Within r²SCAN+rVV10, bis(ethylcyclopentadienyl)ruthenium adsorbed on a full inhibitor layer of acetic acid (bound by AcOH + OH* → C2H3O2* + H2O; 4.5 per nm²) on hydroxylated monoclinic ZrO2(-111), with 4.5 bridging OH per nm² (1.33 nm² cell) (remark: not checked against measurements) is found to have a molecular adsorption energy (negative if bound) of -0.97 eV.
Within B2GP-PLYP-D3(BJ)//ωB97X-D3(BJ), the gas-phase dissociative ionization e⁻ + TiMeCl → TiMe + Cl⁺ + 2 e⁻ (remark: not checked against measurements) is found to have a thermochemical onset at 0 K of 17.87 eV.
Within PBEsol ΔSCF on r²SCAN+rVV10 geometries, a surface Hf atom (bonded to 6 O, and to O of the adsorbate; 1.8 Å below the adsorbate-free surface's top heavy atom; one of 2 alike) beside the adsorbed product of the step OH* + MeSO3H → O3SMe* + H2O on hydroxylated m-HfO2(-111) with terminal and bridging OH coverages of 2.3 and 2.3 nm⁻² (adsorbate coverage of 0.76 per nm²) (remark: its lab check passed, but had no case like this; the product may have lower forms; less sure for a transition metal in a compound) is found to have a ΔE_B(Hf 4f7/2) relative to the substrate line of 0.14 eV.
Within r2SCAN, interstitial Cr at the coherent twin boundary on (111) in Si [Fd-3m] (defect charge of +1) is found to have a m(Cr) at the energetically preferred site within the fault of 3.51 μ_B and a magnetic moment of Cr far from the fault of 3.51 μ_B.
Ru(PhEt)(chd) adsorbed on Ru(0001) precovered with 10.1 H per nm² (1.59 nm² cell, PhEt: ethylbenzene, chd: 1,3-cyclohexadiene) was studied in rev-vdW-DF2 (remark: the search may have missed a lower arrangement of the layer), where its shortest C-Ru distance (adsorbate C, surface Ru) equals 2.23 Å, its longest carbon-carbon bond length in the adsorbate equals 1.54 Å and its length of the longest Ru-C bond within the adsorbed species equals 2.33 Å.
the aqueous cleavage of the Ge-O bond of GeH2(GeH3)-OH (a cluster model of germanium) by HF with H3O⁺ (associative reaction path, 1 M etchant as a preformed complex, 3 added explicit waters) was studied in r²SCAN-D4/SMD//B3LYP-D4 (remark: this method missed its lab check; rough, as its top isn't a saddle), where its Gibbs free energy barrier at 25 °C (largest rise from the reactants or any preceding minimum) equals 18.9 kJ mol⁻¹ and its log10(k_Eyring/s⁻¹) per bond at 25 °C with 1 mol/L pre-associated etchant equals 9.5.
A F atom occupying an O lattice site paired with a F interstitial defect (F_O–F_i) in indium gallium zinc oxide InGaZnO4 [P2/m] (Ga and Zn ordered in rows, charge +1, spin 1/2, on the O site with 2 Ga and 2 Zn at a mean 1.99 Å, about C1 symmetry, nucleus: Ga with 4 O at 1.81 to 1.86 Å, 1.81 Å from the atom with the most spin) was studied in r²SCAN on HSE06 geometries (remark: the isotropic part lacks core polarization; in a test radical the isotropic part was over 25% off the all-electron value), where its gallium-69 contact hyperfine constant equals -59.3 MHz and its anisotropic part (A∥ − a_iso)/2 of the ⁶⁹Ga hyperfine interaction equals -0.59 MHz.
Within LC-ωPBE-D3(BJ)/SMD//B3LYP-D4, the acidic hydrolysis of the SiC or SiCO cluster model SiF3-CH2SiH3 at its Si–C bond by H3O⁺ in the aqueous phase (3 added explicit waters, c(etchant) = 1 mol/L, associative path instead of the lowest path located) (remark: this method missed its lab check; probably too high, as the hydronium must stay beside the bond) is found to have a Gibbs free energy barrier at 25 °C (largest rise from the reactants or any preceding minimum) of 183.5 kJ mol⁻¹.
Within HSE06, an O atom (bonded to 3 Al at 1.76 to 1.98 Å; 2.6 Å from the defect's centre; 2.0 Å into the amorphous Al2O3 from the interface) at interstitial H (charge +1; 1.5 Å into the amorphous Al2O3 from the interface) in a stack of orthorhombic-phase (100) Hf0.5Zr0.5O2 on top of a-Al2O3 (remark: one small model of the interface; the alloy is an ordered stand-in) is found to have a net charge on O from ground-state IAO population analysis of -0.90 e.
An As atom occupying a N lattice site (As_N) in β-Si3N4 [P63/m] (charge -3, spin 1/2, on the N site with 3 Si at a mean 1.74 Å, about C1 symmetry, nucleus: Si with 3 N at 1.86 to 1.88 Å, 2.67 Å from the atom with the most spin) was studied in r²SCAN on HSE06 geometries (remark: this charge is never the stable one), where its Voronoi spin population of the atom equals 0.114 electrons.
A surface Al atom (bonded to 5 O, and to O of the adsorbate; 2.0 Å below the adsorbate-free surface's top heavy atom) beside intact adsorbed MeOH on amorphous Al2O3 with 7.2 OH per nm² (coverage 0.90 per nm²) was studied in PBEsol ΔSCF on r²SCAN+rVV10 geometries (remark: one small patch, and a learned potential made the glass; the surface is metastable, as it has a lower form), where its ΔE_B(Al 2p3/2) relative to the substrate line equals 0.72 eV.
Within r2SCAN, a Si dangling bond (backed by three Si, a centre of the Pb family) with added H near the interface of SiO2 on (001)-oriented Si (structure model 3) (distance from interface 1 into the Si: 0.9 Å) (remark: one site in one model; a lower structure may be missing; the same calculation in HSE06 missed its lab check) is found to have a passivation energy E_pass vs. molecular H2 (E_F = E_v + E_g/2 of Si, exothermic if negative) of -1.11 eV.
Within r2SCAN, an O atom (bonded to 1 In and 2 Ga; 2.69 Å from the defect) at interstitial H (charge -1; as a hydroxyl; nearest metals Ga at 2.4 Å, In at 2.4 Å, Ga at 2.6 Å, Ga at 2.7 Å and Ga at 3.3 Å) in a-In–Ga–Zn–O with cation ratio In:Ga:Zn = 1:4:1 (remark: not checked against measurements; a learned potential made the glass; metals trap two of the electrons, and in HSE06 such forms are almost never as stable as charge +1; includes a lasting rearrangement of the glass; without the cell's charged background, about 0.2 eV higher per unit of positive charge; with the core hole its sign may differ) is found to have an initial-state ΔBE(O 1s) vs. the O mean in the defect-free film of -0.47 eV and a change in the atom's initial-state O 1s binding energy on introducing the defect of -0.75 eV.
the gas-phase reaction Si(CH3)3(OCH3) + SiH(OSiH3)3 → Si(CH3)3(Si(OSiH3)3) + CH3OH (second reactant: a molecular model of a hydride; surface modeled: silica) was studied in ωB97X-D3(BJ), where its S(products) − S(reactants) at 298 K and 1 bar equals -6.6 J/(mol K) and its zero-point vibrational energy contribution to the heat of reaction equals 2.4 kJ mol⁻¹.
A free-standing 0.94 nm diameter [111] nanowire of W [Im-3m] (12 atoms/cell, 300 K, I ∥ wire axis) was studied in PBEsol on rescaled r²SCAN geometries (remark: not checked against measurements), where its conductance in the ballistic limit (Fermi energy shifted by -0.2 eV) equals 9.23 G₀, its conductance in the ballistic limit (Fermi energy shifted by -0.1 eV) equals 12.2 G₀, its conductance in the ballistic limit (Fermi energy shifted by +0.1 eV) equals 11.2 G₀ and its conductance in the ballistic limit (Fermi energy shifted by +0.2 eV) equals 13.1 G₀.
Within r2SCAN, an O atom (bonded to 1 Ga and 3 Zn; to 1 Ga and 2 Zn without the defect; 2.94 Å from the defect) at interstitial H (charge -1; as a hydroxyl; nearest metals Zn at 2.4 Å, Zn at 2.4 Å, Zn at 2.6 Å, Ga at 2.7 Å and Ga at 2.8 Å) in a-In–Ga–Zn–O with cation ratio In:Ga:Zn = 1:3:6 (remark: not checked against measurements; a learned potential made the glass; metals trap two of the electrons, and in HSE06 such forms are almost never as stable as charge +1; includes a lasting rearrangement of the glass; without the cell's charged background, about 0.2 eV higher per unit of positive charge; with the core hole its sign may differ) is found to have an initial-state ΔBE(O 1s) vs. the O mean in the defect-free film of -0.47 eV and a change in the atom's initial-state O 1s binding energy on introducing the defect of -0.25 eV.
Within ωB97M-V without VV10//ωB97X-D3(BJ), gaseous BMe(OEt) (name: ethoxo(methyl)boron) (remark: not checked against measurements) is found to have a mean static electronic polarisability of 9.65 Å³.
Within ωB97M-V/SMD//B3LYP-D4, the first transition state in the aqueous cleavage of the Si-H bond of Si(OSiH3)3-H (a cluster model of silicon's native oxide) by water (helped by HF) (3 further explicit waters, etchant at 1 mol/L, associative path; at this point: Si-O forms and 2 H transfers) is found to have a Si-H Wiberg bond order (bond to the leaving group) of 0.82, an intrinsic atomic orbital partial charge on the central silicon atom of 1.60 e, a leaving H atom charge (IAO) of -0.23 e and a WBI of the forming Si–O bond of 0.43.
the gas-phase reaction WCl5(SH) → WCl5 + SH was studied in r²SCAN-D4//PBE0-D3(BJ) (remark: not checked against measurements; spin-orbit coupling is treated only roughly), where its reaction enthalpy for bond cleavage at 298 K equals 161.9 kJ mol⁻¹.
Within ωB97M-V/SMD//B3LYP-D4, Si–Si cleavage through HF-assisted water attack on Si(SiH3)(OH)2-SiH3 (a molecular model of silicon) in aqueous solution (3 added explicit waters, c(etchant) = 1 mol/L, associative path instead of the lowest path located) (remark: this method missed its lab check) is found to have a Gibbs free energy barrier at 25 °C (largest rise from the reactants or any preceding minimum) of 99.6 kJ mol⁻¹.
Within r2SCAN, a C interstitial defect (C_i) in zinc-blende BN (lowest-energy state along the hop path) (remark: a rival form or path lies close; not checked against measurements) is found to have a P_min (q = 0), lowest principal value of the elastic dipole tensor P_ij (P > 0 for expansion) of 12.3 eV, an intermediate eigenvalue of the elastic dipole tensor in charge state 0 (positive for lattice expansion) of 28.1 eV and a maximum eigenvalue of the elastic dipole tensor P_ij for q = 0 (positive = expansive) of 44.8 eV.
gaseous GaMe2(OiPr) (name: isopropoxodimethylgallium) was studied in ωB97X-D3(BJ), where its Hirshfeld atomic charge of Ga equals 0.55 e, its Hirshfeld group charge of each methyl ligand equals -0.15 e and its Hirshfeld partial charge of the isopropoxo ligand equals -0.27 e.
Within transition-state theory on r²SCAN+rVV10, Mo(CO)6 adsorbed on a full inhibitor layer of acetylacetone (enol) (bound by Hacac → C5H7O2* + ½ H2; 3.3 per nm²) on bare molybdenum(110) (cell footprint 1.54 nm²) (remark: not checked against measurements; with estimated vibrations) is found to have an Arrhenius activation energy for molecular desorption (250 °C) of 0.35 eV, a log10(ν_des / s⁻¹) for desorption of the intact molecule at 250 °C of 16.4, a log10[k_des,mol (s⁻¹)] at 150 °C of 12.2 and a log10[k_des,mol (s⁻¹)] at 250 °C of 13.0.
the metathesis reaction MoO2Cl2 + Zn(C2H5)2 → MoO2(C2H5)Cl + Zn(C2H5)Cl in the gas phase was studied in transition-state theory with Eckart tunneling on r²SCAN-D4//ωB97X-D3(BJ) (remark: not checked against measurements), where its base-10 logarithm of the limiting high-pressure rate constant k_∞ in cm³ molecule⁻¹ s⁻¹ at 100 °C equals -15.8, its base-10 logarithm of the limiting high-pressure rate constant k_∞ in cm³ molecule⁻¹ s⁻¹ at 200 °C equals -15.8, its base-10 logarithm of the limiting high-pressure rate constant k_∞ in cm³ molecule⁻¹ s⁻¹ at 300 °C equals -15.8 and its base-10 logarithm of the limiting high-pressure rate constant k_∞ in cm³ molecule⁻¹ s⁻¹ at 400 °C equals -15.8.
Within ωB97M-V/SMD//B3LYP-D4, the aqueous cleavage of the Si-O bond of Si(OH)2-O in the ring Si(OH)2O(SiH2O)2 (a cluster model of strained SiO2) by water (helped by H3PO4) (3 further explicit waters, etchant at 1 mol/L, associative path) (remark: this method missed its lab check) is found to have a gas-phase electronic energy component of the Gibbs free energy of activation at 25 °C of -51.0 kJ mol⁻¹, an implicit solvation contribution to the free energy barrier at 25 °C of 64.7 kJ mol⁻¹, a ZPE part of the Gibbs barrier (25 °C) of 6.4 kJ mol⁻¹, a ΔH‡_thermal (25 °C, excl. ZPE) of -6.4 kJ mol⁻¹ and a −TΔS‡ at 25 °C of 69.4 kJ mol⁻¹.
One impact of a neutral 50 eV Ar atom on Si0.5Ge0.5(100)-(2×1), with one Cl on each dimer atom (incident along the normal, aimed at a point 0.1 Å from the middle of the widest gap between the top atoms, on a line that passes 1.85 Å from Ge 1.2 Å below the top and 0.23 Å from Ge 2.5 Å below the top, slab at 0 K, at the moment of the greatest force on the projectile) was studied in HSE06 on r²SCAN geometries (remark: not checked against measurements; one trajectory, not a mean), where its potential energy U, with U = 0 for the slab at rest and the projectile infinitely far away equals 34.41 eV.
Within r²SCAN+rVV10, Mg-doped polar orthorhombic HfO2 (Pca2₁) with Mg on 3.12% of cation sites and charge-compensating vacancies on 1.56% of O sites (film constrained in plane to the (001) net of the polar phase, biaxially strained by +1%, own lowest-energy orientation, alloy modeled by one Hf31MgO63 SQS) (remark: not checked against measurements) is found to have a relative energy with respect to the ferroelectric Pca2_1 film of -5.9 meV per formula unit.
Within HSE06 on r²SCAN+rVV10 geometries, ZB GaN containing 41.7% gadolinium (cation basis) (fully relaxed Ga28Gd20N48 supercell, one special quasi-random structure) (remark: not checked against measurements; 4f levels left out) is found to have a valence band offset relative to the wurtzite phase (anion-aligned) of 0.13 eV and a conduction band minimum relative to that of the wurtzite phase, anion-aligned of -0.04 eV.
Within optB88-vdW//r²SCAN+rVV10, Mo(C6H6)2 adsorbed on a full inhibitor layer of bis(dimethylamino)dimethylsilane (bound by SiMe2(NMe2)2 + H* → SiC4H12N* + C2H7N; 2.1 per nm²) on amorphous SiO2 with 4.1 OH per nm² (1.45 nm² cell) (remark: not checked against measurements; a structure isn't fully relaxed; one patch of a glass that a learned potential made; the slab has a lower form) is found to have a molecular adsorption energy (negative if bound) of -1.00 eV.
the gas-phase ion-pair formation e⁻ + AlF3(C2H4) → AlF2(C2H4)⁺ + F⁻ + e⁻ was studied in ωB97M-V//ωB97X-D3(BJ) (remark: not checked against measurements), where its thermochemical onset at 0 K equals 10.26 eV.
Within r²SCAN+rVV10, a bilayer of α-In2Se3-type Ga2S3 (fourfold side down) on α-In2Se3-type Ga2S3 (fourfold side up) sliding from AcBbA BcCaB to AcBbA CaAbC stacking (site letters run upward through the stack, cations lowercase and anions uppercase) (remark: not checked against measurements) is found to have a γ_DW (shear, Frenkel-Kontorova) of 0.662 eV/nm, a tensile domain wall energy (Frenkel-Kontorova model) of 1.256 eV/nm and a FK-model width of a tensile domain boundary of 7.53 nm.
Within PBE0-D3(BJ)//ωB97X-D3(BJ), the homogeneous gas-phase protolytic reaction between TiBr4 and N2H4 producing Ti(NH2NH)Br3 and HBr (remark: the same calculation in ωB97M-V missed its lab check on activation energies; one step's saddle wasn't found in DFT) is found to have a TS enthalpy at 298 K relative to separated reactants (singlet pathway, step 2 of 2) of -23.9 kJ mol⁻¹.